Simulation summary

Q: What does r2SCAN give for TiNb5Cr2C4 [Pm] (remark: doubtful: it includes the strain energy of another functional's geometry)?
A: The E_form is -0.44 eV/atom.

Task: estimate the PBE result for Cd3Zn2Te5 [Imm2].
Answer: E_form -0.46 eV/atom

Task: estimate the r2SCAN result for ScIn3O6 [R3] (remark: doubtful: it includes the strain energy of another functional's geometry).
Answer: E_form -2.35 eV/atom

Task: estimate the PBE result for MgCdGe2As4 [I-4].
Answer: E_form -0.18 eV/atom

Q: What does SevenNet-0+D3(BJ) (machine-learned potential) give for AgInS2 [Ama2]?
A: The E_form is -0.44 eV/atom.

Task: estimate the PBEsol result for NiAlO3 [R-3].
Answer: E_form -1.90 eV/atom

Experimentally, CoSi (P213) has a formation enthalpy of -24 kcal/mol, or -0.52 eV/atom (FeSi type).
Q: What does SCAN give for epsilon-CoSi (remark: doubtful: it includes the strain energy of another functional's geometry)?
A: The E_form is -0.52 eV/atom.

Task: estimate the PBE result for InGa2Al3PN5 [Cm].
Answer: E_form -0.67 eV/atom

Q: What does PBE give for Ta3Nb3C2N4 [Pm]?
A: The E_form is -0.89 eV/atom.

Q: What does PBEsol give for TaNb2Al9 [Immm]?
A: The E_form is -0.39 eV/atom.

Q: What does PBEsol give for SnSi2GeO8 [P2]?
A: The E_form is -2.19 eV/atom.

Experiment gives PbS (Fm-3m) a formation enthalpy of -0.509 eV/atom (galena, 298.15 K).
Task: estimate the PBEsol result for galena (PbS) [Fm-3m].
Answer: E_form -0.56 eV/atom

Q: What does PBE give for Li4Zn4As3P [P-43m]?
A: The E_form is -0.53 eV/atom.

Q: What does SevenNet-l3i5 (machine-learned potential) give for a 2D sheet of CrI3?
A: The E_form is -0.54 eV/atom.

Q: What does PBEsol give for Al3Ga2AsSb4 [Cm]?
A: The E_form is -0.15 eV/atom.

Q: What does PBE give for Co2Ni3Cu [Cm]?
A: The E_form is 0.04 eV/atom.

Q: What does MACE-MPA-0 (machine-learned potential) give for MnFeCo2 [Imm2]?
A: The E_form is 0.04 eV/atom.

Q: What does MACE-MPA-0 (machine-learned potential) give for TiTaSi2 [Immm]?
A: The E_form is -0.39 eV/atom.

Task: estimate the r2SCAN result for HfZrSi2O8 [I-4m2] (remark: doubtful: it includes the strain energy of another functional's geometry).
Answer: E_form -3.50 eV/atom

Task: estimate the r2SCAN result for Ta4InTe4Se4 [F-43m].
Answer: E_form -0.65 eV/atom

Q: What does BLYP give for ZrTiSi2 [Pmc2_1] (remark: doubtful: it includes the strain energy of another functional's geometry)?
A: The E_form is -0.57 eV/atom.

Q: What does optB88-vdW give for a 2D sheet of 3R-MoS2 (1-layer)?
A: The E_form is -1.06 eV/atom.

Task: estimate the rev-vdW-DF2 result for Hf3S2Se2Te2 [C2/m].
Answer: E_form -1.29 eV/atom

Q: What does LDA give for HfZr2C3 [Immm] (remark: doubtful: it includes the strain energy of another functional's geometry)?
A: The E_form is -0.97 eV/atom.